- TiRu3Al2 (Cmmm), (010) surface, 19.0 Å film: DFT-PBEsol DOS within ~0.2 eV of E_F 0.748 states/eV per atom
- CdMg5S6 (C2/m, monoclinic), (010)-oriented surface, 16.6 Å film: HSE12 IP 5.7 eV
- AuCuO2 (P63/mmc, hexagonal), S_O, 1 in 16: BEEF-vdW (remark: doubtful: it includes the strain energy of another functional's geometry) substitution energy 1.4 eV
- PtRuP (F-43m, cubic): PBEsol+DMFT computed band-gap energy 0.0 eV
- NdPt5 (P6/mmm), Sc substituting for Nd, 1 in 6: DFT-PBEsol length of lattice vector a 5.316 angstrom, cell length c 4.381 angstrom, ⟨d_NN⟩ (dopant site, 18-fold coordination) 3.289 angstrom, ΔV_atom/V_atom -0.689 %
- Sn2SrRb2Se4 (C2/m, monoclinic): DFT-PBEsol (remark: doubtful) reciprocal of the direction-averaged inverse hole effective mass 0.575 m_0
- PtCoZr2 (Pmc21, orthorhombic): AM05 DOS within ~0.4 eV of E_F 0.805 states/eV per atom
- HgCu2SiS2Te2 (C2, monoclinic), Zn_Cu, 1 in 8: vdW-DF computed largest gap near E_F 0.332 eV, computed E_gap (HOMO-LUMO) 0.000 eV
- Mg6Pt8ZnCd (Cmmm): DFT (r2SCAN) average nearest-neighbor distance around Cd (CN = 12) 2.844 angstrom
- Ga5Sr (P6/mmm, hexagonal), (11-20)-oriented surface, 4.6 Å film: vdW-DF2 (remark: doubtful: it includes the strain energy of another functional's geometry) surface energy σ 0.2 J m-2
- Bi4SSeTe4 (Cm): OFR2 computed band-gap energy 0.8 eV
- strontium tellurate (C2/c, monoclinic), (001)-oriented surface, 8.2 Å film: N12 IP 5.6 eV
- ZrLiCsF6 (P312, trigonal), (11-20)-oriented surface, 8.2 Å film: hybrid DFT (HSE06) electron affinity χ 2.0 eV
- BaMgAg (I4/mmm), (100) surface, 7.1 Å film: r²SCAN+SOC work function Φ 2.7 eV
- YCuSe2 (P3m1): DFT-PBEsol volume per atom 22 Å3/atom
- ordered Al0.5In0.5Bi2Se4 (P2/m, monoclinic): DFT-PBEsol density 7.363 g/cm3, mean nearest-neighbor separation 2.728 angstrom, length of lattice vector a 7.469 angstrom, b-axis length 3.938 angstrom, cell length c 12.34 angstrom, β (conventional cell) 90.55 °